Computed values

At the r²SCAN level, orthorhombic TiNbZnSn (Pmmm, no. 47) shows a DOS within ~0.4 eV of E_F of 0.481 states/eV per atom.